First-principles data

DFT (r2SCAN) gives Tb₃Cu₄Ge₄ in Immm a NN Cu–Ge separation of 2.47 Å and a NN Tb–Ge separation of 2.93 Å.
DFT (r2SCAN) gives MgRhIrIn in F-43m a 4d orbital population per Rh atom (occupied states) of 8.6, a band center ε_4d − EF of occupied Rh states of -2.03 eV, a 5d orbital population per Ir atom (occupied states) of 8.4, a band center ε_5d − EF of occupied Ir states of -2.15 eV, a 5s orbital population per In atom (occupied states) of 1.2 and a band center ε_5s − EF of occupied In states of -6.49 eV.
DFT (r2SCAN) predicts that YMgTl in P-62m has a G-modulus of 45.1 GPa, a Young's modulus E of 108 GPa, a lateral contraction ratio ν of 0.20, a mass density of 6.94 g/cc, an inverse volume compressibility of 59.7 GPa and a universal elastic anisotropy index of 0.22.
DFT (r2SCAN) predicts that MgNi₂Cu₃ in P6/mmm has a computed bandgap energy of 0.00 eV.
r²SCAN+rVV10 predicts that C₁₂H₆N₂O₉Re₂ in P-1 has an average volume per atom of 12.8 Å³ per atom.
DFT (r2SCAN) predicts that ZrIr₃ in P6₃/mmc has an imaginary dielectric function ε2 (interband only) at 3 eV of 24 and an imaginary dielectric function ε2 (interband only) at 5 eV of 14.
DFT (r2SCAN) predicts that La₆MgAg in I4/mmm has an average Bader volume per La atom of 35.2 Å³, an average Bader volume per Mg atom of 27.3 Å³ and an average Bader volume per Ag atom of 35.2 Å³.
DFT (r2SCAN) gives YFeSb₂ in P4/nmm a ρλ figure of merit along the worst transport axis of 87.2 ×10⁻¹⁶ Ω m² and a transport spin polarization of 34 %.